{"formula": "FrCdI3", "sg": "C2/m", "xc": "HSE03", "theoretical smallest direct gap [eV]": 3.637}
{"formula": "(100) GeO2 surface", "sg": "Pnma", "case": "4.8-Å-thick slab", "experiment": "bulk GeO2 (rutile, P42/mnm): optical gap 5.35 eV (direct-allowed transition)", "xc": "PBEsol+D3", "theoretical smallest direct gap [eV]": 2.667}
{"formula": "InGaBi2", "sg": "I-42d", "case": "(110) surface, 6.9 Å film", "xc": "HSE06", "theoretical smallest direct gap [eV]": 0.493}
{"formula": "(001) alpha-CsReO4 surface", "case": "7.3-Å-thick slab", "xc": "PBEsol", "theoretical smallest direct gap [eV]": 4.256}